PBEsol predicts that Sc2Te2Se [#9] (applied [010]–[001] shear of +1.5%) has a lowest ω_opt(Γ) (< 0 if imaginary) of 54.45 cm⁻¹.
PBEsol predicts that Al3NPAs [#44] (at 5 GPa) has a lowest ω_opt(Γ) (< 0 if imaginary) of 86.50 cm⁻¹, an average lattice thermal conductivity at 300 K of 19.53 W/(m·K) and a mean phonon thermal conductivity κph at 300 K, excluding phonon-isotope scattering of 19.54 W/(m·K).
HSE06 gives Ta3Nb3CN2 [#156] a theoretical bandgap of 0.00 eV.
r²SCAN+rVV10 gives ZnPb3Te4 [#160] (remark: doubtful: it includes the strain energy of another functional's geometry) a formation energy per atom of -0.29 eV/atom.
WC predicts that Ba2InO3Cl [#129] (remark: doubtful: it includes the strain energy of another functional's geometry) has a formation energy per atom of -2.50 eV/atom.
LDA gives PtBiTe [#31] (under uniaxial strain of +2.4% in the [001] direction, other dimensions fixed) a near-Fermi-level density of states (DOS, window half-width ≈ 0.2 eV) of 0.542 states/eV per atom.
PBEsol predicts that LiZn2ScO4 [#121] has a conduction-band effective mass of 0.40 mₑ.
rVV10 predicts that PbGe2Br6 [#12] (remark: doubtful) has a hole effective mass mh* harmonically averaged over directions of 1.169 mₑ.
AM05 predicts that V6Mo3Mn2Cr [#65] has a near-Fermi-level density of states (DOS, window half-width ≈ 0.4 eV) of 0.703 states/eV per atom.
PBEsol+DMFT predicts that HfNb2Si2C5 [#156] has a largest long-lived d-shell local moment in the paramagnetic state of 0.072 Bohr magnetons, a max. instantaneous d moment of 1.618 Bohr magnetons and a ratio of the quasiparticle effective mass to the band mass of 1.048.
SCAN+rVV10 predicts that Cs2Ga2As2O [#12] has a formation energy per atom of -0.97 eV/atom.
MVS gives Zn6GeO8 [#225] a conduction-band effective mass of 0.26 mₑ.